Simulation summary

monoclinic Rb2K3Cl5 [C2/m, No. 12]; GGA-PBEsol; atomic volume: 27.3 A^3/atom
orthorhombic VCuO4 [Imma, No. 74]; DFT-LDA; atomic volume: 10.0 A^3/atom
NaLiNb2O6 [R3]; PET-OMat-S (machine-learned potential); atomic volume: 12.0 A^3/atom
rhombohedral Ti2NbVN4 [R3m, No. 160], -3% isotropic strain within the (10-10) plane; GGA-PBEsol; atomic volume: 9.1 A^3/atom